Computed values

formula	symmetry	functional	result
CoPY	I4$_1$md, no. 109	DFT-r2SCAN	volume magnetization μ$_{0M}$ 0.16 T; spin polarization at the Fermi level -32 %
Y4FeSn	P-1	DFT-r2SCAN	volume magnetization μ$_{0M}$ 0.065 T; spin polarization at the Fermi level 64 %
Cs$_3$I$_5$Mn	I4/mcm, no. 140	r2SCAN+U+rVV10	volume magnetization μ$_{0M}$ 0.14 T
Hf3Co2Pd2As4	Pm	DFT-r2SCAN	volume magnetization μ$_{0M}$ 0.095 T; spin polarization at the Fermi level -65 %
InMoO$_4$	P2$_1$/c, no. 14	r2SCAN+U	volume magnetization μ$_{0M}$ 0.16 T
Cl$_8$In$_2$SrU	Pmmm, no. 47	r2SCAN+rVV10	volume magnetization μ$_{0M}$ 0.068 T
CrMo$_2$W	P4/mmm, no. 123	DFT-r2SCAN	volume magnetization μ$_{0M}$ 0.049 T; spin polarization at the Fermi level -8 %
Sc12Fe6Sn	Im-3	DFT-r2SCAN	volume magnetization μ$_{0M}$ 0.24 T; spin polarization at the Fermi level -17 %
C$_{10}$H$_{12}$Br$_4$Cl$_2$CuN$_2$O	P$\bar{1}$, no. 2	r2SCAN+rVV10	volume magnetization μ$_{0M}$ 0.027 T
BaF$_7$Na$_2$Rb$_2$	C2/m, no. 12	DFT-r2SCAN	volume magnetization μ$_{0M}$ 0.057 T
PuS$_3$Tl$_3$	P2$_1$/m, no. 11	r2SCAN+rVV10	volume magnetization μ$_{0M}$ 0.28 T
BaSr19	P4/mmm	DFT-r2SCAN	volume magnetization μ$_{0M}$ 0.038 T; spin polarization at the Fermi level -3 %